| Formula | Space group | Case | Functional | Remark | Result |
|---|---|---|---|---|---|
| (010) Al₂Ga₂NP₃ surface | Cm, no. 8 | 7.3 Å slab | r2SCAN+SOC | - | electron affinity 3.83 eV |
| orthorhombic silver aluminium oxide | - | Pb replacing Ag, substituted fraction x = 1/8 | GAM | doubtful: it includes the strain energy of another functional's geometry | substitution energy -0.14 eV |
| Fe3Pd2 | P4/mmm | Pt substituting for Pd (site 2 of 2), 12.5% Pt | r²SCAN | - | lattice constant a 2.743 Å; lattice constant c 17.81 Å; mean distance from the doped site to its 12 nearest neighbours 2.689 Å; change in volume per atom 0.253 % |
| (100) As₂BaO₈V surface | C2/m, no. 12 | 12.3 Å slab | vdW-DF2 | doubtful: it includes the strain energy of another functional's geometry | surface energy 0.35 J/m2 |
| S₃SrY₂ | P-3m1, no. 164 | - | PBEsol | without LO-TO splitting | highest zone-center phonon 311 cm-1 |
| (100) Al₂AuZr₂ surface | P4/mbm, no. 127 | 19.7 Å slab | WC | - | work function 3.44 eV |
| (110) AlCu₂Mn Heusler alloy surface | - | 8.3 Å slab | TM | - | work function 4.60 eV |
| CsF₇HI | P-1, no. 2 | K replacing Cs, substituted fraction x = 1/4 | r²SCAN | - | computed widest gap near the Fermi level 5.405 eV; computed gap between filled and empty levels 5.405 eV |
| (001) O₅Ti₄ surface | I4/m, no. 87 | 4.1 Å slab | r²SCAN | - | density of states within about 0.2 eV of the Fermi level 0.426 states/eV per atom |
| double perovskite Ba₂LiO₆Os | - | neutral Li antisite on the Os site, supercell size: 40 atoms, reference: pure elements | AM05 | doubtful: it includes the strain energy of another functional's geometry | formation energy 7.18 eV |
| Co₃Mo₂Ru₃ | P-6m2, no. 187 | neutral Co-site vacancy, 24-atom supercell | PBEsol | - | density of states within about 0.4 eV of the Fermi level 1.021 states/eV per atom |
| (111) OSc₆Sn₂ surface | Fm-3m, no. 225 | 5.1 Å slab | r²SCAN | - | work function 3.79 eV |